We ran rSCAN on CoFeN2 (P-4m2) (remark: doubtful: it includes the strain energy of another functional's geometry) and found that its mixing energy relative to CoN and FeN in the F-43m structure is -18.74 meV atom⁻¹.